Simulation summary

With r2SCAN molecular dynamics, we obtain for one impact of a neutral 35 eV Ar atom on initially clean Cu(111) carrying 9.1 Cl per square nanometre (normal incidence, impact parameter 0.84 Å to Cl (1.6 Å above the top) and 0.17 Å to Cu (0.4 Å below the top), slab at 0 K) (remark: one trajectory, not a mean) a highest recoil energy among the slab's copper atoms of 9.10 eV and a highest recoil energy among the slab's chlorine atoms of 12.80 eV.